Computed values

With r2SCAN meta-GGA, we obtain for tetragonal intermetallic Ti2MnPt (space group P4/mmm, tetragonal) a shear modulus of 75.5 GPa, a Young's modulus of 202 GPa, a Poisson ratio of 0.34, a density of 10.1 g/cm³, a hydrostatic bulk modulus of 204 GPa and a universal anisotropy index of 0.03. Calculations on hexagonal chromium ditelluride (CrTe2) (space group P63mc, hexagonal) with r2SCAN+rVV10 yield a shear modulus of 13.6 GPa, a Young's modulus of 36.3 GPa, a Poisson ratio of 0.34, a density of 6.45 g/cm³, a hydrostatic bulk modulus of 36.4 GPa and a universal anisotropy index of 1.1. With r2SCAN meta-GGA, we obtain for tetragonal intermetallic MgZrRuRh (space group P4mm, tetragonal) a shear modulus of 70.9 GPa, a Young's modulus of 184 GPa, a Poisson ratio of 0.30, a density of 8.20 g/cm³, a hydrostatic bulk modulus of 151 GPa and a universal anisotropy index of 0.18. Calculations on Ca5MnSe6 (space group C2/m) with r2SCAN+rVV10 yield a shear modulus of 36.5 GPa, a Young's modulus of 90.0 GPa, a Poisson ratio of 0.23, a density of 4.07 g/cm³, a hydrostatic bulk modulus of 56.5 GPa and a universal anisotropy index of 0.26.